Computed values

At the DFT-r2SCAN level, NiSc6N4 (I4/mmm) shows a net magnetic moment μ of 0.00 μ_B/atom.
At the r²SCANh level, TaSbO4 (C2/c) shows a net magnetic moment μ of 0.00 μ_B/atom.
At the r²SCAN+D4 level, 3R-MoS2 (R3m) shows a net magnetic moment μ of 0.00 μ_B/atom.
According to optB86b-vdW, CsNdCuTe3 (R3m) (remark: 4f moments left out) has a net magnetic moment μ of 0.00 μ_B/atom.
According to DFT-HSE06, Cs2PdTe (Cmcm) has a net magnetic moment μ of 0.00 μ_B/atom.
According to DFT-r2SCAN, Li8TaNb7O24 (R3) has a net magnetic moment μ of 0.00 μ_B/atom.
At the DFT-r2SCAN level, Ba3Ta4O12 (Im-3m) shows a net magnetic moment μ of 0.00 μ_B/atom.
At the DFT-r2SCAN level, MgZn2O3 (R3m) shows a net magnetic moment μ of 0.00 μ_B/atom.